DFT results

r2SCAN+rVV10 predicts that N2H4 on a-HfO2 with 6.7 F per nm² (molecularly adsorbed at 0.84 per nm²) (remark: one small patch, and a learned potential made the glass; the surface is metastable, as it has a lower form; a bond of the surface opens) has a shortest bond from adsorbate N to surface Hf of 2.46 Å, a shortest hydrogen bond (N-H···F, from the adsorbate's H to the acceptor) of 1.98 Å, a largest change in N-N bond length on adsorption of 0.021 Å and a largest change in N-H bond length on adsorption of 0.008 Å.